r2SCAN predicts that AlLuO₃ in Imma, orthorhombic (under +1.5% shear between [100] and [010]) has a nearest-neighbor distance averaged over all atoms of 1.944 Å, a shortest center-to-vertex distance in the O coordination polyhedron of 1.871 Å and a longest O–X distance (X = first-shell neighbor) of 1.920 Å. PBEsol predicts that ZnMg₆O₇ in R-3m, rhombohedral (+2% [11-20] uniaxial strain, lateral dimensions fixed) has a calculated minimum vertical band gap of 3.322 eV. rev-vdW-DF2 gives FeLiAs in P4/nmm, tetragonal (uniaxial strain ε = +1.5% along [001]) a mean density of states in a window of roughly ±0.2 eV centred on E_F of 0.624 states/eV per atom, a spin polarization P close to the Fermi level of -36.90 % and a largest atomic spin magnetic moment of 0.327 μB. PBE gives In₃AlP₄ in P-43m, cubic a formation energy from the elements of -0.3 eV atom⁻¹.